Computed values

HSE06 ΔSCF on r2SCAN geometries gives a Zn atom (with a share of the trapped electrons; neighbours O at 1.98, 1.99 and 2.02 Å; nearest metal In at 2.66 Å; 4.3 Å from the defect) at interstitial H (charge -1; as a hydroxyl; nearest metals Ga at 2.5 Å, In at 2.6 Å, In at 2.9 Å, Ga at 2.9 Å and In at 3.0 Å) in amorphous InGaZnO4 of low density (5.24 g/cm³) (remark: not checked against measurements; a learned potential made the glass; metals trap two of the electrons, and in HSE06 such forms are almost never as stable as charge +1; includes a lasting rearrangement of the glass; without the cell's charged background, about 0.2 eV higher per unit of positive charge) a core-level Zn 2p binding-energy shift (relative to its element's mean in the defect-free film) of 0.01 eV.